PBEsol run on C15 TiCo2 (Fd-3m), Sb substituting for Ti, 1 in 16 finished: density of states within about 0.4 eV of the Fermi energy = 1.401 states/eV per atom, degree of spin polarisation around EF = -5.72 %
SevenNet-0 (machine-learned potential) run on Cu₃InSe₄ (copper indium selenide) (I4̄2m, #121) finished: V/N = 23.2 Å3/atom
WC run on ordered In₀.₈Ga₀.₂As(100) (I4̄, #82), 14.2 Å film finished: ionisation energy = 4.52 eV
HSEsol run on YbCuAs2 (P4/nmm), (100) surface, 5.8 Å film (remark: doubtful: it includes the strain energy of another functional's geometry) finished: specific surface energy = 1.26 J m⁻²
r²SCAN run on GeLa₆S₂Te₃(010) (C2/m, #12), 19.3 Å film finished: E_vac − EF = 2.40 eV
r2SCAN+SOC run on Pt-Al compound Pt₇Al (Fm3̄m, #225), germanium-on-aluminum substitution (GeAl), 1 in 4 finished: density of states within about 0.4 eV of the Fermi energy = 0.900 states/eV per atom
LDA run on tungsten(IV) selenide (WSe₂), two-dimensional crystal finished: ionisation energy = 5.41 eV
PBEsol run on N₂Sc₄Se₃ (C2/m, #12), neutral missing scandium atom (VSc) (11-fold site), 27-atom cell (remark: doubtful) finished: total magnetization of the cell = 0.915 μB